compound	case	functional	remark	result
SiHF* on Mo(321)	-	rev-vdW-DF2	-	q_Bader(ads) -0.56 e; Δφ on adsorption at 1.11 nm² per adsorbate 0.35 eV; highest unscaled harmonic adsorbate frequency ω_max 1481 cm^-1
BBB on Al/Co-terminated CoAl(110)	-	rev-vdW-DF2	-	q_Bader(ads) -1.10 e; Δφ on adsorption at 0.91 nm² per adsorbate 0.34 eV; highest unscaled harmonic adsorbate frequency ω_max 1210 cm^-1
adsorption system of HF on hydroxylated In₂O₃(111) (bixbyite), 3.4 bridging OH nm^-2	coverage 0.56 × 10¹⁴ cm⁻², molecular state	r2SCAN+rVV10	at best metastable, as a reacted form is lower in r2SCAN+rVV10	total Bader charge summed over the adsorbate atoms, net of nuclear charge -0.11 e; vacuum level shift ΔE_vac due to adsorption 0.40 eV
atomic Cl adsorbed on Ru(0001) precovered with 23.6 B per nm²	1.02 nm² cell	rev-vdW-DF2	the surface itself rearranges; the layer has a lower arrangement that the search missed; the search may have missed a lower arrangement of the layer	q_Bader(ads) -0.67 e; work function change upon adsorption, ΔΦ 0.37 eV; highest unscaled harmonic adsorbate frequency ω_max 380 cm^-1
CH₃F on low-cristobalite SiO₂(101) with OSiMe3 and OH densities of 2.4 and 2.4 per nm², respectively	coverage 0.61 × 10¹⁴ cm⁻², molecular state	r2SCAN+rVV10	one of several forms of this termination	total Bader charge summed over the adsorbate atoms, net of nuclear charge -0.01 e; vacuum level shift ΔE_vac due to adsorption -0.09 eV
cyclic CH₂CH₂CH₂CHCH₂CH₂CHCH adsorbed on the Ir(211) surface	-	rev-vdW-DF2	-	q_Bader(ads) -0.13 e; Δφ on adsorption at 1.09 nm² per adsorbate -1.02 eV; highest unscaled harmonic adsorbate frequency ω_max 3008 cm^-1
SiH3(NMe2) adsorbed on amorphous HfO2 with 6.7 F per nm²	coverage 0.84 × 10¹⁴ cm⁻², molecular state	r2SCAN+rVV10	one small patch, and a learned potential made the glass; the surface is metastable, as it has a lower form	total Bader charge summed over the adsorbate atoms, net of nuclear charge 0.08 e; vacuum level shift ΔE_vac due to adsorption -0.74 eV
CNMe adsorbed on bare Cu(111)	coverage 1.14 × 10¹⁴ cm⁻², molecular state	r2SCAN+rVV10	-	total Bader charge summed over the adsorbate atoms, net of nuclear charge -0.25 e; adsorption-induced work function change -0.90 eV
Ti(CH₂)(CH₃)/TiSi(210) (Si termination, lattice parameters b < c < a)	-	rev-vdW-DF2	-	q_Bader(ads) -0.62 e; Δφ on adsorption at 0.97 nm² per adsorbate -0.88 eV; highest unscaled harmonic adsorbate frequency ω_max 2941 cm^-1
2,2,6,6-tetramethyl-3,5-heptanedione (enol) adsorbed on bare TiN(100)	coverage 0.56 × 10¹⁴ cm⁻², molecular state	r2SCAN+rVV10	-	total Bader charge summed over the adsorbate atoms, net of nuclear charge -1.24 e; adsorption-induced work function change 0.17 eV
Rh(chd) adsorbed on Rh(211)	chd: 1,3-cyclohexadiene	rev-vdW-DF2	-	q_Bader(ads) -0.01 e; Δφ on adsorption at 1.07 nm² per adsorbate -0.81 eV; highest unscaled harmonic adsorbate frequency ω_max 3040 cm^-1
adsorption system of NH₃ on hydroxylated Y₂O₃(111) (bixbyite), 3.1 bridging OH nm^-2	coverage 0.52 × 10¹⁴ cm⁻², molecular state	r2SCAN+rVV10	a bond of the surface opens	total Bader charge summed over the adsorbate atoms, net of nuclear charge 0.00 e; vacuum level shift ΔE_vac due to adsorption -0.15 eV
NH adsorbate on NiSi₂(111), Si-terminated	-	rev-vdW-DF2	-	q_Bader(ads) -1.28 e; Δφ on adsorption at 1.15 nm² per adsorbate -0.15 eV; highest unscaled harmonic adsorbate frequency ω_max 3330 cm^-1
F2 adsorbed on a free monolayer of h-BN	coverage 0.74 per nm², intact	r2SCAN+rVV10	at best metastable, as a reacted form is lower in r2SCAN+rVV10	total Bader charge summed over the adsorbate atoms, net of nuclear charge -0.24 e; vacuum level shift ΔE_vac due to adsorption 0.54 eV
tricarbonyl(1,3-cyclohexadiene)ruthenium adsorbed on bare RuAl(110)	coverage 1.00 per nm², intact	r2SCAN+rVV10	-	total Bader charge summed over the adsorbate atoms, net of nuclear charge -2.21 e; adsorption-induced work function change -0.57 eV
atomic fluorine on the bare Ni(111) surface	adsorbate surface density 1.20 × 10¹⁸ m⁻²	r2SCAN+rVV10	-	total Bader charge summed over the adsorbate atoms, net of nuclear charge -0.69 e; adsorption-induced work function change 0.17 eV; adsorbate spin magnetic moment from Hirshfeld partitioning (absolute value) 0.08 μ_B